According to r2SCAN with HSE06 band edges, a lithium interstitial defect in tetragonal platinous sulfide (space group No. 84) (at the defect's most favorable μ limit) has a defect formation energy at the valence band maximum (q = +1) of 0.17 eV and a defect formation energy at the valence band maximum (q = 0) of 1.39 eV.

At the r2SCAN with HSE06 band edges level, a silver-on-titanium antisite defect in monoclinic Ag$_2$Ti$_4$O$_9$ (space group No. 12) (4i, frac. coords. 0.3 0 0.61, atomic μ fixed by the host's decomposition phases) (remark: further charges may be stable) shows a defect formation energy at the valence band maximum (q = -2) of 2.62 eV and a defect formation energy at the valence band maximum (q = -3) of 3.74 eV.

According to r2SCAN+rVV10 with HSE06 band edges, nickel replacing zinc in tetragonal Zn$_2$TeSe (space group No. 115) (at the defect's most favorable μ limit) has a defect formation energy at the valence band maximum (q = +1) of 0.62 eV, a defect formation energy at the valence band maximum (q = 0) of 0.55 eV, a defect formation energy at the valence band maximum (q = -1) of 1.98 eV and a defect formation energy at the valence band maximum (q = -2) of 4.50 eV.

According to r2SCAN with HSE06 band edges, Sm on Ge's site in Be2GeSiP4 (space group I-4) (in the growth that favours it most) has a defect formation energy at the valence band maximum (q = 0) of 3.92 eV and a defect formation energy at the valence band maximum (q = -1) of 4.16 eV.